First-principles data

Formula	Space group	Functional	Result
AlBeClNa$_{4}$O$_{12}$Si$_{4}$	I$\bar{4}$	r2SCAN shifted to the HSE06 gap	onset of direct absorption at 1 per μm 6.98 eV; computed onset above band gap 0.54 eV; onset of direct absorption at 10 per μm 8.08 eV; direct absorption at 589 nm 0.00 per μm; efficiency of an ideal solar cell 0.5 μm thick by direct absorption 0.0 %
FeTe2	Pa-3	DFT (r2SCAN)	bulk over shear modulus 0.98; longitudinal sound speed 3.49 km/s; transverse sound speed 2.30 km/s; mean sound speed 2.52 km/s; Debye temperature 257 K; minimum lattice thermal conductivity 0.53 W/(m K)
BaCu5Ga7	Imm2	DFT (r2SCAN)	volume 16 Å³ per atom
MnPd$_{3}$Zn$_{2}$	P4/mmm	DFT (r2SCAN)	plasma frequency 4.11 eV; rms Fermi velocity 6.59 ×10⁵ m/s; resistivity times mean free path 20.5 ×10⁻¹⁶ Ω m²; lowest plasma frequency 3.94 eV; highest plasma frequency 4.43 eV; resistivity times mean free path along best axis 17.5 ×10⁻¹⁶ Ω m²
BiIn$_{2}$Pd$_{2}$	P4/mbm	DFT (r2SCAN)	states at the Fermi level per eV per atom of its element (Pd 4d) 0.17; states at the Fermi level per eV per atom of its element (In 5s) 0.12; states at the Fermi level per eV per atom of its element (In 5p) 0.24; states at the Fermi level per eV per atom of its element (Bi 6s) 0.049; states at the Fermi level per eV per atom of its element (Bi 6p) 0.42
Cs3HgMn2Br9	R3m	r2SCAN+U+rVV10 shifted to the HSE06 gap	refractive index at 589 nm (across c) 2.02; refractive index at 589 nm (along c) 2.00
AsClFeO$_{2}$	P2$_{1}$/m	r2SCAN+U	hole mass (at 13° from [101]) 1.3 m_e; hole mass (at 3° from [10−1]) 2.5 m_e; hole mass (along b) 6.7 m_e
Ag$_{3}$CsGd$_{2}$Te$_{5}$	Cmcm	r2SCAN+rVV10	Curie Weiss temperature -11 K